crystal & case & functional & remark & result \\
\hline
O-vacancy defect near the HfO2(100) (orthorhombic)/SiO2 (amorphous) interface & 1.9 Å into the amorphous SiO2 from interface 1, at a site bonded to 2 Si, Fermi level at the VBM of orthorhombic HfO2, against O2 molecules & HISS & one site in one model; not checked against measurements & defect formation energy E_f for q = +1 4.29 eV; defect formation energy E_f for q = 0 5.26 eV \\
CHOH adsorbed on Ir(211) precovered with 1.8 CH2CHCH2 per nm² & 1.09 nm² cell & rev-vdW-DF2 & this method missed its lab check on clean surfaces & formation energy relative to CH4(g), H2O(g) and H2(g) 0.47 eV; ΔE_ads relative to the clean surface (positive = weaker adsorption) 0.02 eV \\